First-principles data

| formula | space group | system | method | remark | result |
|---|---|---|---|---|---|
| W3MoO12 | I4mm | +1.2% uniaxial strain along [100] | TASK | doubtful | absorption index k at 589 nm 0.190 |
| NiAuAl4 | P3m1, trigonal | at the lattice parameters of NiCuAl4 | r²SCAN | - | calculated VBM–CBM gap 0.0 eV |
| Rb2HfClBr5 | I4mm, tetragonal | - | GGA-PBEsol | - | volume per atom 33 A^3/atom |
| BaMg2Cu3 | P4/mmm, tetragonal | - | r²SCAN | - | DOS within ~0.2 eV of EF 0.487 states/eV per atom |
| V3B2 | P4/mbm, tetragonal | (001) in-plane biaxial strain of +1.6% | vdW-DF-cx | - | optical reflectance for 589 nm light 53.97 %; index of refraction n for 589 nm light 3.790; absorption index k at 589 nm 3.161; index of refraction n for 193 nm light 1.443; absorption index k at 193 nm 2.287 |
| TaNbW2Co8 | P3m1, trigonal | -1.5% uniaxial deformation along [1-100] | GGA-PBEsol | - | volume per atom 12 A^3/atom |
| Y2CrNiGe4 | Amm2, orthorhombic | - | SevenNet-0 (machine-learned potential) | not the ground state | ΔEf -0.6 eV per atom |
| Sn3Sb | I-42d | - | rMS-RPBEl | - | DOS within ~0.2 eV of EF 0.490 states/eV per atom |
| In4BAs3Sb2 | Cm, monoclinic | - | GGA-PBEsol | - | volume per atom 27 A^3/atom |
| HfZr5GaSb2 | Amm2, orthorhombic | (001) in-plane biaxial strain of -3% | AM05 | - | DOS within ~0.2 eV of EF 0.349 states/eV per atom |
| Ga6IrTeSe | P-62m | - | BEEF-vdW | doubtful | DOS within ~0.4 eV of EF 0.320 states/eV per atom |
| Pt8SeS7 | P1 | +1.6% uniaxial strain along [010] | HSE | - | a 6.402 Å; b-axis length 6.587 Å; c 6.610 Å; density 11.10 g/cm^3; mean distance to the closest neighbouring atom 2.325 Å; minimum first-shell distance around S 2.303 Å |
| CoNiCl6 | R3m, rhombohedral | - | BEEF-vdW | - | spin polarisation in the vicinity of the Fermi level 53.10 %; largest local spin magnetic moment μ_spin 0.813 Bohr magnetons |
| Pd5Ge | C2/m, monoclinic | - | r²SCAN | - | ΔEf -0.3 eV per atom |
| CoAg4Cu3 | P3m1, trigonal | - | SCAN+rVV10 | - | DOS within ~0.2 eV of EF 0.366 states/eV per atom; spin polarisation in the vicinity of the Fermi level -21.29 %; largest local spin magnetic moment μ_spin 1.858 Bohr magnetons |
| Mn2O3 | R-3, rhombohedral | - | PBEsol+SOC | - | net spin moment 1.6 μ_B/atom |